{"formula": "1L-Ga2Se3 (α-In2Se3 type)", "case": "at +4% biaxial strain, in a form with sixfold metals and the middle anion centred (AbCaB), on the polar form's lattice", "xc": "r²SCAN+rVV10", "remark": "not checked against measurements", "relative energy with respect to the polar structure [meV per 5-atom cell]": 642.71}
{"formula": "monolayer α-In2Se3", "case": "at +4% biaxial strain, in a form with sixfold metals and the middle anion centred (AbCaB), on the polar form's lattice", "xc": "HSE06 on r²SCAN+rVV10 geometries", "remark": "not checked against measurements", "relative energy with respect to the polar structure [meV per 5-atom cell]": 374.31}
{"formula": "an α-In2Se3-type monolayer of In2S3", "case": "at -1% biaxial strain, in a form that is polar, but stacked as AbBaC, on the polar form's lattice", "xc": "PBEsol", "remark": "not checked against measurements", "relative energy with respect to the polar structure [meV per 5-atom cell]": 7.53}